DFT results

Sc-doped m-ZrO₂ (P21/c), 6.25 cat% Sc, with 1.56% compensating O vacancies, in-plane cell vectors of the polar phase's (001) plane scaled by -2% biaxial strain, own orientation of lowest energy, one special quasi-random Zr₃₀Sc₂O₆₃ cell | r²SCAN+rVV10 | effective coordination number of Sc: 6.2 | mean bond distance of Sc to its bonded neighbours: 2.109 Å | effective coordination number of Zr: 6.6 | mean bond distance of Zr to its bonded neighbours: 2.120 Å | effective coordination number of O: 3.4 | mean bond distance of O to its bonded neighbours: 2.119 Å